B3 AlP, r2SCAN-optimized structure by PBEsol with ACBN0's U's → calculated band gap 2.42 eV; vs experimental value: band gap = 2.5 eV (sphalerite, 298 K)